* CdBeHg2Te4 [#121]: r2SCAN+D4 conduction-band effective mass 0.07 m0
* IrSnSe(010) [#14], slab thickness = 9.5 Å: DFT-r2SCAN electron work function 4.57 eV